Calculated properties

atomic F on the Ni/Si-terminated NiSi(111) surface, axes b < a < c, the most weakly bound atom of an adsorbed layer of 10.4 F atoms/nm² (8 per cell), with the others left on the surface, most stable site
functional: rev-vdW-DF2
remark: metastable, as a structure with a displaced host atom lies lower
lowest of the three F normal-mode frequencies in a rigid host: 120 1/cm
F local vibrational mode (LVM) frequency, middle of three, host frozen: 168 1/cm
highest of the three vibrational frequencies of F (host atoms fixed): 611 1/cm

interstitial F in the subsurface of Si-terminated C54-TiSi<sub>2</sub>(111), axes a < b < c, the most weakly bound atom of an adsorbed layer of 10.3 F atoms/nm² (7 per cell), with the others left on the surface, most stable site 2.15 to 4.3 Å deep
functional: rev-vdW-DF2
remark: the clean surface is partly reconstructed; the layer reconstructs the surface, and other reconstructions may be lower; metastable, as a structure with a displaced host atom lies lower
lowest of the three F normal-mode frequencies in a rigid host: 239 1/cm
F local vibrational mode (LVM) frequency, middle of three, host frozen: 292 1/cm
highest of the three vibrational frequencies of F (host atoms fixed): 423 1/cm